Computed values

Within DFT (r2SCAN), a Ni dopant on a Bi site (Ni(Bi)) in rhombohedral Ba2BiTaO6 (1 in 4) is found to have a unit-cell parameter a of 5.988 Å, a unit cell dimension c of 14.59 Å, a mean distance between the dopant and its 6 nearest neighbours of 2.210 Å and a relative change in mean atomic volume of -4.301 %.
A Pt dopant on a Zn site (Pt(Zn)) (6-fold site) in cubic Hf3Zn3N [Fd-3m] (1 in 12) was studied in DFT (r2SCAN), where its unit-cell parameter a equals 11.94 Å, its mean distance between the dopant and its 6 nearest neighbours equals 2.601 Å and its relative change in mean atomic volume equals -0.006 %.
hexagonal ScZrSnC [P-6m2] was studied in DFT (r2SCAN), where its unit-cell parameter a equals 3.373 Å and its unit cell dimension c equals 14.72 Å.
Within DFT (PBEsol), CsRbO [R3m] is found to have a unit-cell parameter a of 4.139 Å, a unit cell dimension c of 19.69 Å, a crystallographic density Dx of 3.998 g/cm3, a mean nearest-neighbor separation of 2.759 Å and a minimum nearest-neighbour distance of 2.733 Å.
Within DFT (r2SCAN), a Cl dopant on a S site (Cl(S)) in trigonal FrAg3S2 [P-3m1] (1 in 12) is found to have a unit-cell parameter a of 5.914 Å, a unit cell dimension c of 6.481 Å, a mean distance between the dopant and its 3 nearest neighbours of 2.835 Å and a relative change in mean atomic volume of 0.989 %.
YFeIrSi2 [I-4m2] was studied in DFT (r2SCAN), where its unit-cell parameter a equals 4.019 Å, its unit cell dimension c equals 9.690 Å, its crystallographic density Dx equals 8.342 g/cm3, its mean nearest-neighbor separation equals 2.483 Å and its minimum nearest-neighbour distance equals 2.329 Å.
A S dopant on a N site (S(N)) (next to 2 Hf, 2 Ta and 2 Zr) in monoclinic ordered Hf0.5Zr1.5TaN3 [Cm] (1 in 18) was studied in DFT (r2SCAN), where its unit-cell parameter a equals 12.40 Å, its unit cell dimension b equals 3.115 Å, its unit cell dimension c equals 7.769 Å, its mean distance between the dopant and its 6 nearest neighbours equals 2.409 Å and its relative change in mean atomic volume equals 2.744 %.
Within DFT (r2SCAN), a Cd dopant on an Al site (Cd(Al)) (4-fold site) in orthorhombic Ba7Al4Ge9 [Fmm2] (1 in 8) is found to have a unit-cell parameter a of 10.42 Å, a unit cell dimension b of 26.00 Å, a unit cell dimension c of 8.686 Å, a mean distance between the dopant and its 4 nearest neighbours of 2.669 Å and a relative change in mean atomic volume of 0.870 %.
Within DFT (r2SCAN), In substituting for Si (site 3 of 3) in Nb5Si3 [Fmmm] (1 in 12) is found to have a unit-cell parameter a of 9.373 Å, a unit cell dimension b of 9.392 Å, a unit cell dimension c of 11.93 Å, a mean distance between the dopant and its 9 nearest neighbours of 2.709 Å and a relative change in mean atomic volume of 1.871 %.
A Co dopant on a Zn site (Co(Zn)) in orthorhombic ZnSiO3 [Ibam] (1 in 8) was studied in hybrid DFT (HSE06), where its unit-cell parameter a equals 9.403 Å, its unit cell dimension b equals 10.90 Å, its unit cell dimension c equals 5.473 Å, its mean distance between the dopant and its 4 nearest neighbours equals 1.951 Å and its relative change in mean atomic volume equals 0.061 %.
Within DFT (r2SCAN), tetragonal Mg5Pd [P4/mmm] is found to have a unit-cell parameter a of 3.235 Å and a unit cell dimension c of 11.57 Å.
Within DFT (r2SCAN), Mg11YCu [C2/m] is found to have a unit-cell parameter a of 5.728 Å, a unit cell dimension b of 14.18 Å, a unit cell dimension c of 7.600 Å and a β (conventional cell) of 110.9 degrees.
CdZrBi [P4/nmm] was studied in DFT (r2SCAN), where its unit-cell parameter a equals 4.547 Å, its unit cell dimension c equals 7.326 Å, its crystallographic density Dx equals 9.049 g/cm3, its mean nearest-neighbor separation equals 3.048 Å and its average distance from Zr to its 12 nearest neighbors equals 3.161 Å.
tetragonal Pd12CuSb3 [P4/mmm] was studied in DFT (r2SCAN), where its unit-cell parameter a equals 3.994 Å and its unit cell dimension c equals 15.79 Å.
Within DFT (r2SCAN), a Bi dopant on a Nb site (Bi(Nb)) in trigonal Nb2C [P-3m1] (1 in 18) is found to have a unit-cell parameter a of 3.135 Å, a unit cell dimension c of 5.064 Å, a mean distance between the dopant and its 3 nearest neighbours of 2.581 Å and a relative change in mean atomic volume of 1.800 %.
An In dopant on a Si site (In(Si)) in orthorhombic ZrPtSi [Pnma] (1 in 8) was studied in DFT (r2SCAN), where its unit-cell parameter a equals 6.677 Å, its unit cell dimension b equals 3.952 Å, its unit cell dimension c equals 7.635 Å, its mean distance between the dopant and its 9 nearest neighbours equals 2.796 Å and its relative change in mean atomic volume equals 2.616 %.
Within rVV10, trigonal ordered WVS3.5Se0.5 [P3m1] is found to have a unit-cell parameter a of 3.230 Å and a unit cell dimension c of 24.71 Å.
Within DFT (r2SCAN), orthorhombic Si13C [Imm2] is found to have a unit-cell parameter a of 3.736 Å, a unit cell dimension b of 26.32 Å and a unit cell dimension c of 5.278 Å.
An Al dopant on a Ge site (Al(Ge)) (site 2 of 4) in orthorhombic Zr2CuGe4 [Cmcm] (12.5% Al) was studied in DFT (r2SCAN), where its unit-cell parameter a equals 3.808 Å, its unit cell dimension b equals 33.20 Å, its unit cell dimension c equals 3.819 Å, its mean distance between the dopant and its 6 nearest neighbours equals 2.687 Å and its relative change in mean atomic volume equals 0.094 %.
A Fe dopant on a Ru site (Fe(Ru)) (site 1 of 4) in orthorhombic Ru7CoAl8 [Cmmm] (1 in 14) was studied in DFT (PBEsol), where its unit-cell parameter a equals 5.912 Å, its unit cell dimension b equals 8.368 Å, its unit cell dimension c equals 8.360 Å, its mean distance between the dopant and its 8 nearest neighbours equals 2.594 Å and its relative change in mean atomic volume equals -0.418 %.
cubic Ba4PbSn3O12 [Im-3m] was studied in DFT (r2SCAN), where its unit-cell parameter a equals 8.340 Å.
Within DFT (r2SCAN), RbScTe2 [R-3m] is found to have a unit-cell parameter a of 4.332 Å and a unit cell dimension c of 25.34 Å.
Mo substituting for W in W2C [Pbcn] (1 in 16) was studied in DFT (r2SCAN), where its unit-cell parameter a equals 4.722 Å, its unit cell dimension b equals 6.075 Å, its unit cell dimension c equals 5.203 Å, its mean distance between the dopant and its 3 nearest neighbours equals 2.115 Å and its relative change in mean atomic volume equals -0.016 %.
Within DFT (r2SCAN), MoSi2-type Au2Al [I4/mmm] is found to have a unit-cell parameter a of 3.333 Å and a unit cell dimension c of 8.844 Å.